Simulation summary

* Be2Si2PAs3 in C2: PET-OMat-S (machine-learned potential) volume 18.7 Å^3/atom
* hexagonal InAg6Al in P-6m2: MACE-MPA-0 (machine-learned potential) volume 18.1 Å^3/atom
* tetragonal Cs4Ca2MgZnAs4 in I-42m: r2SCAN meta-GGA highest zone-center phonon frequency of the computed cell 268.7 cm^-1, E_mix (ref. Cs2CaMgAs2 and Cs2CaZnAs2, both P-4m2) 3.511 meV atom⁻¹
* trigonal Ti3Ta3C4Si2 in P3m1: DFT (PBEsol) C33 353.1 GPa, C44 183.6 GPa, Poisson's ratio (Hill) 0.243, polycrystalline P-wave velocity 6.780 km/s, transverse wave speed cT in a polycrystalline solid 3.949 km/s, Debye temperature (elastic) 566.1 K
* CaCu2Sn2 in C2/m, -1.5% uniaxial strain along [001]: MACE-MPA-0 (machine-learned potential) (remark: without LO-TO splitting) top zone-centre optical mode 200 cm^-1
* hexagonal Hf3ZrNb2N6 in P-6m2: PBEsol+DMFT theoretical bandgap 0.00 eV
* cubic BeTe in F-43m: HSE06 hybrid DFT theoretical Eg (direct) 4.487 eV; vs experiment: smallest direct gap 4.1 eV (zinc blende, 300 K, optical reflection)
* monoclinic SbS2 in C2/m: SevenNet-0+D3(BJ) (machine-learned potential) E_form -0.33 eV/atom